Computed values

Within PBEsol + Kubo-Greenwood, random vacancies on the Si sublattice of WSi2 (tungsten silicide) (I4/mmm, No. 139) (18% of Si sites, equivalent to 12.2 per 100 total lattice sites, no thermal vibrations, isotropic average) (remark: not checked against measurements; the host has few or slow carriers, so it may be off severalfold; a cell changed shape, which a film might not allow) is found to have a residual electrical resistivity of 185 μΩ cm and a ratio of residual resistivity ρ_0 to defect content of 15 μΩ cm per % of sites.